Computed values

* Ni6Cu3Sn2Sb [P-3m1], Pd substituting for Ni (next to 4 Cu, 1 Sb and 3 Sn), 1 in 24: GGA-PBEsol substitution energy -0.27 eV
* β-GaS, boron dopant on a gallium site, sublattice concentration 1/16: MACE-MPA-0+D3(BJ) (machine-learned potential) substitution energy 1.73 eV
* alpha-GeSe, copper dopant on a germanium site, sublattice concentration 1/16: r2SCAN+rVV10 substitution energy 0.65 eV
* PtTi3 [Pm-3n], rhenium dopant on a titanium site, sublattice concentration 1/24: HSE substitution energy -0.41 eV
* Cu2S4SnZn [I-42m], beryllium dopant on a tin site, sublattice concentration 1/4: GGA-PBEsol substitution energy -0.42 eV
* Mn3Si [Fm-3m], Fe substituting for Si, 1 in 8: rev-vdW-DF2 (remark: doubtful: it includes the strain energy of another functional's geometry) substitution energy 2.32 eV
* HfCuSn [I4/mmm], Sb substituting for Sn, 1 in 10: GGA-PBEsol substitution energy -0.28 eV
* PbSe2Sn [P2/m], sulfur dopant on a selenium site (site 4 of 4), sublattice concentration 1/16: GGA-PBEsol substitution energy -0.02 eV
* Ba3Nb2O9Sr [P-3m1], lutetium dopant on a barium site (12-fold site), sublattice concentration 1/9: WC (remark: doubtful: it includes the strain energy of another functional's geometry) substitution energy 1.47 eV
* ZrV2Ga4 [I4/mmm], Sc substituting for Zr, 1 in 4: GGA-PBEsol substitution energy -0.05 eV
* AsRh6Sb3Sr [P-6m2], platinum dopant on a rhodium site (11-fold site), sublattice concentration 1/18: MACE-MPA-0 (machine-learned potential) substitution energy 0.45 eV
* BaPt2P3 [P21/c], Ir substituting for Pt (site 1 of 3), 1 in 8: DFT-LDA (remark: doubtful: it includes the strain energy of another functional's geometry) substitution energy 0.93 eV
* CaCo5 [P6/mmm], hafnium dopant on a calcium site, sublattice concentration 1/6: BEEF-vdW (remark: doubtful: it includes the strain energy of another functional's geometry) substitution energy -1.13 eV
* Al3NiRhRu [P4mm], cadmium dopant on an aluminum site (next to 6 Al, 4 Ni and 4 Ru), sublattice concentration 1/12: PET-OMat-S (machine-learned potential) substitution energy 2.38 eV
* Mo2S8SnV [P3m1], indium dopant on a molybdenum site (site 1 of 2), sublattice concentration 1/6: vdW-DF-cx (remark: doubtful: it includes the strain energy of another functional's geometry) substitution energy 4.15 eV
* L12 Pt3Ti [Pm-3m], silver dopant on a titanium site, sublattice concentration 1/8: rMS-RPBEl (remark: doubtful: it includes the strain energy of another functional's geometry) substitution energy 2.66 eV
* Ag3S8Zr3 [R-3m], lithium dopant on a silver site (6-fold site), sublattice concentration 1/6: r2SCAN+SOC substitution energy -2.29 eV
* hexagonal NNi3, cobalt dopant on a nickel site, sublattice concentration 1/18: r2SCAN+rVV10 substitution energy 0.37 eV
* AgGa4Ge3Sr2 [C222], arsenic dopant on a germanium site (4-fold site), sublattice concentration 1/9: SOGGA substitution energy 0.03 eV
* C2TaZr [P3m1], scandium dopant on a tantalum site (site 2 of 3), sublattice concentration 1/9: r2SCAN+SOC (remark: doubtful: it includes the strain energy of another functional's geometry) substitution energy -0.65 eV
* CGaNb2 MAX phase, magnesium dopant on a niobium site, sublattice concentration 1/16: MACE-MPA-0 (machine-learned potential) substitution energy 1.50 eV
* Pb4Th5 [P63/mcm], arsenic dopant on a lead site (9-fold site), sublattice concentration 1/16: PET-OMat-S (machine-learned potential) substitution energy -1.16 eV
* Sb3Se4 [R-3m], P substituting for Se (3-fold site), 1 in 16: r²SCAN (remark: doubtful: it includes the strain energy of another functional's geometry) substitution energy 0.20 eV
* HfRh4SiZn2 [P4/mmm], gallium dopant on a silicon site, sublattice concentration 1/4: OFR2 (remark: doubtful: it includes the strain energy of another functional's geometry) substitution energy 0.05 eV
* ScGaAl4N6 [P3m1], O substituting for N (site 2 of 6), 1 in 24: DFT-LDA (remark: doubtful: it includes the strain energy of another functional's geometry) substitution energy -0.85 eV
* InLaPo2 [Amm2], lead dopant on an indium site, sublattice concentration 1/6: HSE (remark: doubtful: it includes the strain energy of another functional's geometry) substitution energy 0.74 eV
* ordered In0.625Ga0.375Se [P3m1], silicon dopant on an indium site (site 5 of 5), sublattice concentration 1/15: rVV10 substitution energy 1.39 eV
* Ba2S3Sr [P-3m1], yttrium dopant on a barium site, sublattice concentration 1/18: HSE (remark: doubtful: it includes the strain energy of another functional's geometry) substitution energy 0.66 eV
* Bi2O5Sr2 [Pnma], cadmium dopant on a bismuth site (site 2 of 2), sublattice concentration 1/8: GGA-PBEsol substitution energy 2.51 eV
* GaNbZr [I4/mmm], zinc dopant on a gallium site, sublattice concentration 1/10: BEEF-vdW (remark: doubtful: it includes the strain energy of another functional's geometry) substitution energy 1.07 eV
* InOSc2Ti [P4/mmm], vanadium dopant on a titanium site, sublattice concentration 1/6: HSE (remark: doubtful) substitution energy -0.21 eV
* Fe3Mg2Sn [R-3m], cadmium dopant on a magnesium site, sublattice concentration 1/8: GGA-PBEsol substitution energy 0.40 eV